Computed values

The (0001) surface of Ta₄Nb₃Te₁₄ (P3) was studied in r2SCAN+rVV10, where its surface energy per unit area equals 0.18 J m⁻². Within r²SCAN, NdMgAlGeTe₂ (R-3m) is found to have a bulk modulus K of 30 GPa. Li₂SiTeSe₂ (Cmc2₁) was studied in HSE06+D3, where its ΔEf equals -0.87 eV per atom. Within r²SCAN, Ta₆Au₅C₄ (P-3m1) is found to have a shear modulus of 92 GPa and an elastic modulus of 241 GPa. Within r2SCAN+rVV10, ScHf3P4 (Pm-3m) is found to have a shear modulus of 86 GPa and an elastic modulus of 216 GPa. Sr₂Si₅N₈ (Pmn2₁) was studied in HSE06, where its calculated smallest direct gap equals 4.50 eV. In the lab, it shows an optical gap of 4.4 eV (approximate, reflection spectrum). The neutral silicon vacancy in K₂BeSiH₆ (P3m1) was studied in r²SCAN, where its vacancy-induced change in total magnetic moment equals 0.00 μ_B. KLiO (P4/nmm) was studied in r2SCAN+rVV10, where its ΔEf equals -1.60 eV per atom.